| formula | symmetry | case | functional | result |
|---|---|---|---|---|
| ordered Sn₀.₃Ge₀.₇ | R3m | - | PBE | a 4.252 Å; length of lattice vector c 52.93 Å; density 5.196 g/cm^3; average nearest-neighbor distance 2.573 Å; smallest first-neighbour distance of tin 2.638 Å; maximum distance from Sn to its first-shell neighbors 2.784 Å |
| HfSSe | - | sheet, uniaxially strained by +1.6% along a shortest lattice vector, transverse dimensions unchanged | PBE | CBM depth below vacuum 4.98 eV |